{"compound": "Rb2AuHCl6", "space_group": "I4/mmm, #139", "method": "r2SCAN+rVV10", "formation energy [eV/atom]": -1.31}
{"compound": "LaEu2B2N4", "space_group": "Immm, #71", "method": "r2SCAN", "formation energy [eV/atom]": -1.34}
{"compound": "C7H5Br2NO2", "space_group": "P-1, #2", "method": "r2SCAN+rVV10", "formation energy [eV/atom]": -0.13}
{"compound": "Pb2Br3Cl", "space_group": "C2/m, #12", "method": "r2SCAN+rVV10", "formation energy [eV/atom]": -1.13}
{"compound": "Ce3Cu3Sb4", "space_group": "I-43d, #220", "method": "r2SCAN", "formation energy [eV/atom]": -0.88}
{"compound": "CdIn2CrCl6", "space_group": "I4/m, #87", "method": "r2SCAN+U+rVV10", "formation energy [eV/atom]": -1.17}
{"compound": "IrSe2F", "space_group": "C2/m, #12", "method": "r2SCAN", "formation energy [eV/atom]": -0.80}
{"compound": "ScIrGe", "space_group": "Pnma, #62", "method": "r2SCAN", "formation energy [eV/atom]": -1.03}
{"compound": "Y3IrAu2In3", "space_group": "P-62m, #189", "method": "r2SCAN", "formation energy [eV/atom]": -0.86}
{"compound": "Pb4Te3S", "space_group": "P4/mmm, #123", "method": "r2SCAN+rVV10", "formation energy [eV/atom]": -0.49}
{"compound": "NiPdNbTe3", "space_group": "P21/m", "method": "r2SCAN+rVV10", "formation energy [eV/atom]": -0.46}
{"compound": "CsKSn2Sb2", "space_group": "P3m1, #156", "method": "r2SCAN+rVV10", "formation energy [eV/atom]": -0.44}
{"compound": "Pd5Ag4", "space_group": "I4/mmm, #139", "method": "r2SCAN", "formation energy [eV/atom]": -0.06}
{"compound": "KPtIO6", "space_group": "P312, #149", "method": "r2SCAN", "formation energy [eV/atom]": -0.78}
{"compound": "Au2In2Sn", "space_group": "Cmcm, #63", "method": "r2SCAN", "formation energy [eV/atom]": -0.21}
{"compound": "BaPtRhO6", "space_group": "P312, #149", "method": "r2SCAN", "formation energy [eV/atom]": -1.23}